* monoclinic hafnium(IV) oxide (P21/c), Fe_Hf defect, charge -1, spin 5/2, about C1 symmetry, nucleus: O with 2 Hf at 2.02 to 2.03 Å and 1 Fe at 2.06 Å, 2.06 Å from the atom with the most spin: r2SCAN on HSE06 geometries quadrupole coupling eQVzz/h of ¹⁷O -1.14 MHz, net spin on the atom (in its Voronoi cell) 0.133 electrons
* α-quartz silicon(IV) oxide (P3221), (Mg_Si + N_O) complex, charge 0, spin 1/2, about C1 symmetry, nucleus: O with 1 Si at 1.56 Å and 1 Mg at 1.85 Å, 2.85 Å from the atom with the most spin: r2SCAN on HSE06 geometries quadrupole coupling eQVzz/h of ¹⁷O -2.16 MHz, net spin on the atom (in its Voronoi cell) 0.021 electrons